Computed values

| Crystal | System | Functional | Remark | Result |
|---|---|---|---|---|
| bare MgO(100) surface | Cl atom (bonded to Hf, and to Mg of the surface; one of 4 alike) of intact adsorbed HfCl4, surface coverage 0.71 nm⁻² | PBEsol ΔSCF on r2SCAN+rVV10 geometries | its lab check passed, but had no case like this; a bond of the surface opens | Cl 2p3/2 BE (vs. E$_{vac}$ of the adsorbate-free surface, one-point calibration to experiment) 203.54 eV |
| clean amorphous InGaZnO$_4$ surface | Cl atom (bonded to Si, and to Zn of the surface) of intact adsorbed Si2Cl6, surface coverage 0.86 nm⁻² | PBEsol ΔSCF on r2SCAN+rVV10 geometries | its lab check passed, but had no case like this; one small patch, and a learned potential made the glass; at best metastable, as a reacted form is lower | Cl 2p3/2 BE (vs. E$_{vac}$ of the adsorbate-free surface, one-point calibration to experiment) 205.72 eV |
| OH-terminated m-HfO$_2$($\bar{1}$11) (terminal OH: 2.3 nm⁻², bridging OH: 2.3 nm⁻²) | Cl atom (in Cl3Zr; bonded to Zr, and to Hf of the surface; Cl-Zr 2.61 Å, Cl-surface Hf 2.71 Å) of the adsorbed product of the step O-H* + ZrCl4 → O-ZrCl3* + HCl, surface coverage 0.76 nm⁻² | PBEsol ΔSCF on r2SCAN+rVV10 geometries | its lab check passed, but had no case like this; the product may have lower forms | Cl 2p3/2 BE (vs. E$_{vac}$ of the adsorbate-free surface, one-point calibration to experiment) 203.52 eV |
| bare Cu(111) | Cl atom (bonded to 3 Cu of the surface; one of 3 alike) of the adsorbed product of the step MoCl3* → MoCl2* + Cl* (earlier: MoCl5 dissociates at its bond to Cl, then the fragment gives Cl to the face), coverage 1.14 per nm² | r2SCAN ΔSCF on r2SCAN+rVV10 geometries | its lab check passed, but had no case like this; the product may have lower forms | Cl 2p3/2 binding energy (referenced to the Fermi level, calibrated to one measured line) 198.30 eV |
| bare Rh(111) | Cl atom (in Cl2Si; bonded to Si; one of 2 alike) of reacted Si2Cl6 (split into 2 × Cl2Si (on Rh) and 2 × Cl (on Rh)), coverage 1.01 per nm² | RPBE ΔSCF on r2SCAN+rVV10 geometries | its lab check passed, but had no case like this; other products may be lower | Cl 2p3/2 binding energy (referenced to the Fermi level, calibrated to one measured line) 198.90 eV |
| bare RuAl(110) surface | Cl atom (in Cl3OW; bonded to W, and to Al and 2 Ru of the surface) of reacted WOCl4 (split into Cl3OW (on Al and Ru) and Cl (on Al and Ru)), surface coverage 1.00 nm⁻² | r2SCAN ΔSCF on r2SCAN+rVV10 geometries | its lab check passed, but had no case like this; other products may be lower | Cl 2p3/2 binding energy (referenced to the Fermi level, calibrated to one measured line) 198.94 eV |
| hydroxylated wz-ZnO(0001) (5.6 μ-OH nm⁻²) | Cl atom (in ClH2Si; bonded to Si) of the adsorbed product of the step O-H* + SiH2Cl2 → O-SiH2Cl* + HCl, surface coverage 0.92 nm⁻² | PBEsol ΔSCF on r2SCAN+rVV10 geometries | its lab check passed, but had no case like this; the slab has an unscreened polarization field; the slab's own field lowers the top's lines by roughly 0.2 eV against the substrate's; the product may have lower forms | Cl 2p3/2 BE (vs. E$_{vac}$ of the adsorbate-free surface, one-point calibration to experiment) 203.46 eV |
| clean Si(100)-p(2×2) surface with asymmetric dimers | Cl atom (bonded to Zr, and to Si of the surface; one of 2 alike) of intact adsorbed ZrCl4, surface coverage 0.85 nm⁻² | HSE06 ΔSCF on r2SCAN+rVV10 geometries | its lab check passed, but had no case like this; partly dissociated, with a bond stretched by over 18%; at best metastable, as a reacted form is lower | Cl 2p3/2 BE (vs. E$_{vac}$ of the adsorbate-free surface, one-point calibration to experiment) 204.77 eV |
| (2×2)-O_fcc/Ir(111) at θ_O = 0.25 | Cl atom (bonded to Si, and to Ir of the surface; one of 2 alike) of intact adsorbed SiHCl3, surface coverage 0.98 nm⁻² | r2SCAN ΔSCF on r2SCAN+rVV10 geometries | its lab check passed, but had no case like this; partly dissociated, with a bond stretched by over 18%; at best metastable, as a reacted form is lower | Cl 2p3/2 binding energy (referenced to the Fermi level, calibrated to one measured line) 198.03 eV |
| clean (110) face of SnO$_2$ in the rutile structure | Cl atom (in ClMoO2; bonded to Mo, and to Sn of the surface) of the adsorbed product of the step MoO2Cl2 → MoO2Cl* + Cl*, surface coverage 0.78 nm⁻² | PBEsol ΔSCF on r2SCAN+rVV10 geometries | its lab check passed, but had no case like this; the product may have lower forms | Cl 2p3/2 BE (vs. E$_{vac}$ of the adsorbate-free surface, one-point calibration to experiment) 205.34 eV |
| bare Mo(110) | Cl atom (in Cl3Ta; bonded to Ta, and to 2 Mo of the surface) of reacted TaCl5 (split into Cl3Ta (on Mo) and 2 × Cl (on Mo)), coverage 0.89 per nm² | RPBE ΔSCF on r2SCAN+rVV10 geometries | its lab check passed, but had no case like this; other products may be lower | Cl 2p3/2 binding energy (referenced to the Fermi level, calibrated to one measured line) 199.51 eV |
| Ru(0001)-(2×2) with 0.25 ML of O in hcp sites | Cl atom (bonded to Si; one of 3 alike) of intact adsorbed SiCl4, surface coverage 0.99 nm⁻² | PBEsol ΔSCF on r2SCAN+rVV10 geometries | its lab check passed, but had no case like this; at best metastable, as a reacted form is lower | Cl 2p3/2 binding energy (referenced to the Fermi level, calibrated to one measured line) 200.27 eV |
| clean amorphous Al$_2$O$_3$ surface | Cl atom (in Cl3Hf; bonded to Hf, and to Al of the surface) of reacted HfCl4 (split into Cl3Hf (on Al and O) and Cl (on Al)), surface coverage 0.90 nm⁻² | r2SCAN ΔSCF on r2SCAN+rVV10 geometries | its lab check passed, but had no case like this; one small patch, and a learned potential made the glass; other products may be lower | Cl 2p3/2 BE (vs. E$_{vac}$ of the adsorbate-free surface, one-point calibration to experiment) 206.15 eV |
| Si$_3$N$_4$(0001) (β phase, NH$_2$: 6.0 nm⁻², NH: 6.0 nm⁻²) | Cl atom (in Cl4Si2; bonded to Si; Cl-Si 2.11 Å; one of 3 alike) of the adsorbed product of the step N-H* + N-Si(SiCl3)Cl2* → (N)2Si(SiCl3)Cl* + HCl (earlier: Si2Cl6 binds at N-H and loses Cl as HCl; SiCl3 = trichlorosilyl), surface coverage 0.67 nm⁻² | PBEsol ΔSCF on r2SCAN+rVV10 geometries | its lab check passed, but had no case like this; the product may have lower forms | Cl 2p3/2 BE (vs. E$_{vac}$ of the adsorbate-free surface, one-point calibration to experiment) 203.17 eV |
| dehydrated a-SiO$_2$ surface carrying free OH groups (1.4 per nm²) alongside strained, exposed Si atoms | Cl atom (bonded to Si of the surface) of reacted Si2Cl6 (split into Cl5Si2 (on O) and Cl (on Si)), surface coverage 0.69 nm⁻² | HSE06 ΔSCF on r2SCAN+rVV10 geometries | its lab check passed, but had no case like this; one small patch, and a learned potential made the glass; the surface is metastable, as it has a lower form; other products may be lower | Cl 2p3/2 BE (vs. E$_{vac}$ of the adsorbate-free surface, one-point calibration to experiment) 205.93 eV |
| adsorbate-free Co(0001) | Cl atom (in Cl2MoO; bonded to Mo) of reacted MoOCl4 (split into Cl2MoO (on Co) and 2 × Cl (on Co)), surface coverage 1.19 nm⁻² | PBEsol ΔSCF on r2SCAN+rVV10 geometries | its lab check passed, but had no case like this; other products may be lower | Cl 2p3/2 binding energy (referenced to the Fermi level, calibrated to one measured line) 198.28 eV |
| clean m-ZrO$_2$($\bar{1}$11) | Cl atom (bonded to 2 Zr of the surface) of reacted Cl2 (split into Cl (on O) and Cl (on Zr)), surface coverage 0.75 nm⁻² | HSE06 ΔSCF on r2SCAN+rVV10 geometries | its lab check passed, but had no case like this; other products may be lower | Cl 2p3/2 BE (vs. E$_{vac}$ of the adsorbate-free surface, one-point calibration to experiment) 203.25 eV |
| adsorbate-free Al(111) | Cl atom (bonded to Al of the surface) of the adsorbed product of the step MoOCl4 → MoOCl3* + Cl*, surface coverage 0.91 nm⁻² | PBEsol ΔSCF on r2SCAN+rVV10 geometries | its lab check passed, but had no case like this; the product may have lower forms | Cl 2p3/2 binding energy (referenced to the Fermi level, calibrated to one measured line) 198.05 eV |
| clean Ge(100)-p(2×2) surface with asymmetric dimers | Cl atom (bonded to Ge of the surface) of reacted SiHCl3 (split into Cl2HSi (on Ge) and Cl (on Ge)), surface coverage 0.78 nm⁻² | r2SCAN ΔSCF on r2SCAN+rVV10 geometries | its lab check passed, but had no case like this; other products may be lower | Cl 2p3/2 BE (vs. E$_{vac}$ of the adsorbate-free surface, one-point calibration to experiment) 203.14 eV |
| bare bixbyite In2O3(111) | Cl atom (bonded to 2 In of the surface) of reacted SiMe3Cl (split into C3H9Si (on O) and Cl (on In)), coverage 0.56 per nm² | HSE06 ΔSCF on r2SCAN+rVV10 geometries | its lab check passed, but had no case like this; other products may be lower | Cl 2p3/2 BE (vs. E$_{vac}$ of the adsorbate-free surface, one-point calibration to experiment) 203.49 eV |
| clean (010) face of orthorhombic NiSi (Pnma, shortest axis b) | Cl atom (bonded to W, and to Si of the surface; one of 2 alike) of intact adsorbed WOCl4, surface coverage 0.89 nm⁻² | RPBE ΔSCF on r2SCAN+rVV10 geometries | its lab check passed, but had no case like this; the thin slab distorts; the surface is metastable, as it has a lower form; at best metastable, as a reacted form is lower | Cl 2p3/2 binding energy (referenced to the Fermi level, calibrated to one measured line) 199.16 eV |
| bare β-Ga2O3(010) | Cl atom (in Cl3Hf; bonded to Hf, and to Ga of the surface; one of 2 alike) of the adsorbed product of the step HfCl4 → HfCl3* + Cl*, coverage 0.73 per nm² | HSE06 ΔSCF on r2SCAN+rVV10 geometries | its lab check passed, but had no case like this; the surface is metastable, as it has a lower form; the product may have lower forms | Cl 2p3/2 BE (vs. E$_{vac}$ of the adsorbate-free surface, one-point calibration to experiment) 205.36 eV |
| OH/4H-SiC(0001) (1 OH on every top-layer Si) | Cl atom (bonded to Al; accepting an H bond from O) of intact adsorbed AlMe2Cl, surface coverage 1.02 nm⁻² | PBEsol ΔSCF on r2SCAN+rVV10 geometries | its lab check passed, but had no case like this; an idealized termination | Cl 2p3/2 BE (vs. E$_{vac}$ of the adsorbate-free surface, one-point calibration to experiment) 203.27 eV |
| pristine CoSi$_2$(111) terminated by a complete Si–Co–Si triple layer | Cl atom (in Cl3Ta; bonded to Ta, and to Si of the surface) of reacted TaCl5 (split into Cl3Ta (on Co and Si), Cl (on Si) and Cl (on Co and Si)), surface coverage 0.91 nm⁻² | RPBE ΔSCF on r2SCAN+rVV10 geometries | its lab check passed, but had no case like this; other products may be lower | Cl 2p3/2 binding energy (referenced to the Fermi level, calibrated to one measured line) 198.65 eV |